Simulation summary

Q: What does r²SCAN+rVV10 give for C3H10Br3NSn (space group P21)?
A: The elastic tensor component C<sub>44</sub> is 7.1 GPa, the elastic tensor component C<sub>55</sub> is 6.9 GPa, the elastic tensor component C<sub>66</sub> is 3.8 GPa, the elastic tensor component C<sub>15</sub> is 0.6 GPa, the elastic tensor component C<sub>25</sub> is 0.6 GPa and the elastic tensor component C<sub>35</sub> is -1.6 GPa.

Task: estimate the r²SCAN+rVV10 shifted to the HSE06 gap result for Ag<sub>2</sub>Al<sub>2</sub>Te<sub>3</sub>Se (space group C2, No. 5).
Answer: n(0) 2.66, optical permittivity ε<sub>opt</sub> 7.09, optical constant n at 589 nm 2.97, optical anisotropy Δn in the long-wavelength limit 0.042, birefringence at a wavelength of 589 nm 0.052 and photon energy hν at the 1 per micron onset of direct absorption 2.27 eV

Q: What does r²SCAN with spin–orbit coupling give for TlAtO<sub>3</sub> (space group R3m, No. 160)?
A: The r2SCAN band gap with spin-orbit coupling is 0.92 eV.

Task: estimate the r2SCAN meta-GGA result for ScNiSn (space group P-62m, No. 189).
Answer: DOS at the Fermi level 0.29 per eV per atom